According to r2SCAN+rVV10, F1 Mn1 Se1 [P3m1, trigonal] (remark: has imaginary modes) has a most imaginary phonon frequency of -18 cm-1 and a highest phonon frequency of 319 cm-1.
According to r2SCAN meta-GGA, LiSrBS3 [Pnma] (remark: has imaginary modes) has a most imaginary phonon frequency of -65 cm-1, a highest phonon frequency of 869 cm-1 and a highest longitudinal phonon frequency at gamma of 869 cm-1.